Simulation summary

cubic SrVO3 / DFT (r2SCAN) / net spin moment: 0.2 μ_B/atom
LiMnSiO4 (P212121) / DFT (r2SCAN) / net spin moment: 0.0 μ_B/atom